Task: estimate the HSE06@PBE result for a two-dimensional (2D) nanosheet of WSSe [Cm] (1 layer) (remark: doubtful).
Answer: electron affinity χ 3.65 eV

Q: What does PBEsol+D3 give for ordered In0.5Al0.5N(11-20) [R3m] (6.7 Å film)?
A: The electron affinity χ is 4.26 eV.

Task: estimate the LDA result for Mn substituting for Nb (3-fold site) in Ta2Nb2C3 [R3m] (1 in 8).
Answer: density of states within about 0.4 eV of the Fermi energy 0.407 states/eV per atom, spin polarization ratio near the Fermi energy 2.33 %, total spin magnetic moment of the cell 1.895 Bohr magnetons and maximum spin magnetic moment on a single atom 2.017 Bohr magnetons

Q: What does LDA give for a neutral Ge vacancy in Ru4GeSi3 [R3] (32-atom cell)?
A: The average outward breathing displacement of the defect's nearest neighbours is -0.065 angstrom and the maximum host-atom displacement is 0.133 angstrom.